{"compound": "reaction Nb(Cp)* → Nb* + (Cp)* on Si-terminated NbSi2(10-12)", "method": "harmonic transition-state theory on r2SCAN+rVV10//rev-vdW-DF2", "remark": "the same calculation in rev-vdW-DF2 missed its lab check on barriers; a much lower path may exist; DFT didn't follow the whole path", "log10 of the forward rate constant in s⁻¹ (200 °C)": -22.2, "log10 of the forward rate constant in s⁻¹ (300 °C)": -16.1, "log10 of the forward rate constant in s⁻¹ (400 °C)": -11.8}